Calculated properties

trigonal CsHgScF6 (No. 149)
functional: HSE06
CBM effective mass: 0.89 m_e